A C atom (bonded to 3 H and N; one of 4 alike) of intact adsorbed Hf(NEtMe)4 on clean (010) face of orthorhombic NiSi (Pnma, shortest axis b) (surface coverage 0.44 nm⁻²) was studied in r2SCAN+rVV10 (remark: the thin slab distorts; the surface is metastable, as it has a lower form), where its shortest C–H bond length equals 1.08 Å, its distance from C to its farthest bonded H neighbor equals 1.10 Å, its C-N bond distance equals 1.46 Å and its vertical position with respect to the top non-H surface atom prior to adsorption equals 4.9 Å. Within r2SCAN+rVV10, a C atom (bonded to 3 H and Al; C-Al 2.03 Å) of intact adsorbed Al2Me6 on hydroxylated α-Al₂O₃(0001) (15.3 bridging OH/nm²) (surface coverage 0.73 nm⁻²) (remark: partly dissociated, with a bond stretched by over 18%) is found to have a shortest C–H bond length of 1.09 Å, a distance from C to its farthest bonded H neighbor of 1.10 Å and a vertical position with respect to the top non-H surface atom prior to adsorption of 2.8 Å.